Calculated properties

anti-K2NiF4-type Ca₄As₂O (100), 11.2 Å film; WC; ionization potential 2.38 eV
GeCr₂SiTe₆ [R3], free-standing 2D crystal, 2 layers; vdW-DF; ionization potential 5.06 eV